We ran r²SCAN+U on monoclinic Cu₅I₂O₁₂ (C2/m) (remark: the magnetic order is undecided) and found that its largest local moment is 0.69 μ_B, its saturation magnetization is 0.00 T and its energy of the lowest non-ferromagnetic order relative to the ferromagnetic state is -49 meV per magnetic atom.
When monoclinic AuV₃O₆ (Pm) is calculated with r²SCAN+U (remark: the magnetic order is undecided), the largest local moment is 1.46 μ_B, the saturation magnetization is 0.20 T, the abs(P(E_F)) is 46 % and the energy of the lowest non-ferromagnetic order relative to the ferromagnetic state is 0.0 meV per magnetic atom.
When triclinic TiV₂O₅ (P1̄) is calculated with r²SCAN+U, the largest local moment is 1.43 μ_B, the saturation magnetization is 0.00 T and the energy of the lowest non-ferromagnetic order relative to the ferromagnetic state is -18.3 meV per magnetic atom.
When monoclinic TiTcO₄ (P2/c) is calculated with r²SCAN+U, the largest local moment is 1.63 μ_B, the saturation magnetization is 0.00 T and the energy of the lowest non-ferromagnetic order relative to the ferromagnetic state is -57 meV per magnetic atom.
When tetragonal ScMnInBi₃ (P4/mbm) is calculated with r²SCAN+rVV10, the largest local moment is 3.84 μ_B, the saturation magnetization is 0.00 T, the abs(P(E_F)) is 0.00 % and the energy of the lowest non-ferromagnetic order relative to the ferromagnetic state is -128 meV per magnetic atom.
When tetragonal CoNi₆Ga (P4/mmm) is calculated with DFT (r2SCAN), the largest local moment is 2.09 μ_B, the saturation magnetization is 0.71 T, the abs(P(E_F)) is 62 % and the energy of the lowest non-ferromagnetic order relative to the ferromagnetic state is 9 meV per magnetic atom.
When tetragonal V₂GaSn (P4/mmm) is calculated with DFT (r2SCAN), the largest local moment is 2.40 μ_B, the saturation magnetization is 0.00 T, the abs(P(E_F)) is 0.00 % and the energy of the lowest non-ferromagnetic order relative to the ferromagnetic state is -222 meV per magnetic atom.
We ran r²SCAN+rVV10 on trigonal LiCoTaS₃ (P3m1) and found that its largest local moment is 2.02 μ_B, its saturation magnetization is 0.00 T and its energy of the lowest non-ferromagnetic order relative to the ferromagnetic state is -162 meV per magnetic atom.
We ran r²SCAN+rVV10 on monoclinic GeV₂S₅ (C2/m) and found that its largest local moment is 1.86 μ_B, its saturation magnetization is 0.00 T and its energy of the lowest non-ferromagnetic order relative to the ferromagnetic state is -46 meV per magnetic atom.
We ran hybrid DFT (HSE06) on Mg3VO4 (P2/m) and found that its largest local moment is 2.19 μ_B, its saturation magnetization is 0.00 T and its energy of the lowest non-ferromagnetic order relative to the ferromagnetic state is -181 meV per magnetic atom.
When CaMnO(SeO3) (Pnma) is calculated with r²SCAN+U, the largest local moment is 4.05 μ_B, the saturation magnetization is 0.00 T and the energy of the lowest non-ferromagnetic order relative to the ferromagnetic state is -20 meV per magnetic atom.
When tetragonal GeRuO₄ (I4₁md) is calculated with DFT (r2SCAN), the largest local moment is 0.98 μ_B, the saturation magnetization is 0.00 T and the energy of the lowest non-ferromagnetic order relative to the ferromagnetic state is -183 meV per magnetic atom.
When triclinic Mn₃FeV₂F₁₂ (P1̄) is calculated with r²SCAN+U, the largest local moment is 4.24 μ_B, the saturation magnetization is 0.05 T and the energy of the lowest non-ferromagnetic order relative to the ferromagnetic state is -15 meV per magnetic atom.
We ran DFT (r2SCAN) on CaFeIn3O4 (C2/m) (remark: the magnetic order is undecided) and found that its largest local moment is 2.87 μ_B, its saturation magnetization is 0.24 T, its abs(P(E_F)) is 17 % and its energy of the lowest non-ferromagnetic order relative to the ferromagnetic state is 0.0 meV per magnetic atom.
When orthorhombic Ni₂VO₄ (Cmmm) is calculated with r²SCAN+U, the largest local moment is 1.67 μ_B, the saturation magnetization is 0.00 T and the energy of the lowest non-ferromagnetic order relative to the ferromagnetic state is -69.3 meV per magnetic atom.
We ran DFT (r2SCAN) on monoclinic Fe₂PdSn (P2₁/m) (remark: the magnetic order is undecided) and found that its largest local moment is 2.97 μ_B, its saturation magnetization is 1.00 T, its abs(P(E_F)) is 38 % and its energy of the lowest non-ferromagnetic order relative to the ferromagnetic state is 0.0 meV per magnetic atom.
When rhombohedral Ni₃TlBiS₂ (R3̄m) is calculated with DFT (r2SCAN) (remark: the magnetic order is undecided), the largest local moment is 0.10 μ_B, the saturation magnetization is 0.03 T, the abs(P(E_F)) is 44 % and the energy of the lowest non-ferromagnetic order relative to the ferromagnetic state is 0.5 meV per magnetic atom.
When monoclinic MnFe₆(PO₄)₈ (Pm) is calculated with r²SCAN+U (remark: the magnetic order is undecided), the largest local moment is 3.97 μ_B, the saturation magnetization is 0.07 T, the abs(P(E_F)) is 26 % and the energy of the lowest non-ferromagnetic order relative to the ferromagnetic state is -43.9 meV per magnetic atom.
When BiNi2AlO6 (C2) is calculated with r²SCAN+U+rVV10, the largest local moment is 1.64 μ_B, the saturation magnetization is 0.00 T and the energy of the lowest non-ferromagnetic order relative to the ferromagnetic state is -2 meV per magnetic atom.
We ran DFT (r2SCAN) on orthorhombic Mn₃Ru (Immm) and found that its largest local moment is 3.62 μ_B, its saturation magnetization is 0.00 T, its abs(P(E_F)) is 0.00 % and its energy of the lowest non-ferromagnetic order relative to the ferromagnetic state is -361 meV per magnetic atom.
When V3PdSb3 (C2/c) is calculated with r²SCAN+rVV10, the largest local moment is 2.06 μ_B, the saturation magnetization is 0.09 T and the abs(P(E_F)) is 29 %.
When monoclinic Y₇B (P2₁) is calculated with DFT (r2SCAN), the largest local moment is 0.40 μ_B, the saturation magnetization is 0.19 T and the abs(P(E_F)) is 27 %.
We ran DFT (r2SCAN) on orthorhombic Ca₂CoO₄ (Pnma) and found that its largest local moment is 2.94 μ_B, its saturation magnetization is 0.00 T and its energy of the lowest non-ferromagnetic order relative to the ferromagnetic state is -7.1 meV per magnetic atom.
When hexagonal LaCoPt₄ (P6/mmm) is calculated with DFT-PBEsol, the largest local moment is 0.98 μ_B, the saturation magnetization is 0.00 T, the abs(P(E_F)) is 0.00 % and the energy of the lowest non-ferromagnetic order relative to the ferromagnetic state is -22 meV per magnetic atom.